{"formula": "Zr solute at the Σ13 (431)/[-111] symmetrical tilt grain boundary of fcc Cu", "case": "segregation site: most compressed Cu, boundary area per solute atom = 0.98 nm²", "xc": "r²SCAN", "remark": "this method missed its lab check", "segregation energy relative to a substitutional site in bulk Cu (negative = favorable segregation) [eV]": 0.00}